First-principles data

crystal	space group	system	functional	remark	result
Mo6NiS8	R-3	-	DFT-PBEsol	doubtful	density of electronic states g(E) within roughly 0.4 eV on either side of the Fermi level 0.674 states/eV per atom; spin polarization ratio near the Fermi energy -15.73 %
ScCoSi	Pnma	-	LDA (VWN)	-	density of electronic states g(E) within roughly 0.4 eV on either side of the Fermi level 0.546 states/eV per atom
Mo3ReS4Se4	P-6m2	+2% biaxial strain in the (0001) plane, other dimensions held	PBE+D3(BJ)	-	density of electronic states g(E) within roughly 0.4 eV on either side of the Fermi level 0.240 states/eV per atom; spin polarization ratio near the Fermi energy 6.66 %; strain energy 8.660 meV per atom; mean in-plane stress (negative in compression) 3.887 GPa
HfZr2TaO8	P-4m2	-	DFT-PBEsol	doubtful	density of electronic states g(E) within roughly 0.4 eV on either side of the Fermi level 0.303 states/eV per atom
Mo6C5	C2/m	-	DFT-r2SCAN	-	density of electronic states g(E) within roughly 0.4 eV on either side of the Fermi level 0.418 states/eV per atom
TaMo3S8	Imm2	+1% uniaxial strain along [001]	vdW-DF	doubtful	density of electronic states g(E) within roughly 0.4 eV on either side of the Fermi level 0.239 states/eV per atom
Si5C7	Cm	-1% biaxial strain in the (010) plane	GFN1-xTB (tight binding)	-	density of electronic states g(E) within roughly 0.4 eV on either side of the Fermi level 0.116 states/eV per atom
W3ReS6Se2	P3m1	-	PBE+D3(BJ)	-	density of electronic states g(E) within roughly 0.4 eV on either side of the Fermi level 0.208 states/eV per atom
ordered PtS0.25Se0.25Te1.5	P3m1	-	optB88-vdW	doubtful	density of electronic states g(E) within roughly 0.4 eV on either side of the Fermi level 0.488 states/eV per atom
CaCH2Se3Cl	C2/m	-	BLYP	-	density of electronic states g(E) within roughly 0.4 eV on either side of the Fermi level 0.206 states/eV per atom
TiNb2N3	P4/mmm	+2.25% shear strain between [110] and [001]	DFT-PBEsol	-	density of electronic states g(E) within roughly 0.4 eV on either side of the Fermi level 0.464 states/eV per atom; strain energy 1.532 meV per atom; shear component of the stress tensor 2.295 GPa
LuLa4Sc3Si4	C2/m	-0.5% uniaxial strain along [001]	DFT-PBE	-	density of electronic states g(E) within roughly 0.4 eV on either side of the Fermi level 1.059 states/eV per atom